Mn-for-Al substitution at the Σ5 (310)[001] symmetric tilt grain boundary in RhAl of CsCl type, one Al atom replaced by solute per 0.84 nm² of GB, 1.3 Å from the boundary plane / r2SCAN (remark: not checked against measurements) / segregation energy E_seg (zero: solute substituting in bulk RhAl, negative: bound) -0.01 eV